Calculations on perovskite BaTiO3 with 1 Zn for Ba in 8 formula units (stress-free, space group P4mm) with r²SCAN+rVV10 (remark: not checked against measurements) yield a share of O in the valence band edge of 0.99 and a share of Ti in the conduction band edge of 0.97.
With HSE06 at r²SCAN's lattice, we obtain for the (P<sub>Si</sub>–V<sub>Si</sub>) defect complex in 3C-SiC (3C polytype, charge -1, Cs symmetry, local vibrational mode: the highest of 3, mainly a stretch of C-P) (remark: may lie within the host's longitudinal optical band) a harmonic wavenumber of 1003 cm-1.
Calculations on the band of the Hf-Cl stretch of Cl bonded to Hf (mixed with the antisymmetric Zn-O stretch of O bonded to Hf and three Zn; one mode per cell) at the reacting site after the step HfCl4 → HfCl3* + Cl* on wurtzite-phase ZnO(10-10), clean (1.3 nm² surface cell) with r²SCAN+rVV10 (remark: such values missed their lab check in r2SCAN+rVV10; the product may have lower forms; less sure, as it couples to atoms that were held) yield a harmonic wavenumber of 382 cm-1.
With HSE06 on r²SCAN geometries, we obtain for an H atom (of a hydroxyl; nearest O at 1.003 and 1.69 Å; its O has Zn at 1.92 Å (which has 4 O), Zn at 2.08 Å (5 O), Zn at 2.09 Å (4 O)) at interstitial H (charge +1; as a hydroxyl; nearest metals Zn at 2.5 Å, Zn at 2.6 Å, Zn at 2.6 Å, Zn at 2.7 Å and Zn at 2.7 Å) in Ga-Zn-O in the amorphous phase (Ga:Zn at. ratio 1:5) (remark: such values missed their lab check, which had only other elements; a learned potential made the glass; includes a lasting rearrangement of the glass) a quadrupole coupling C_Q of ²H of 0.187 MHz and a field-gradient asymmetry η of 0.03.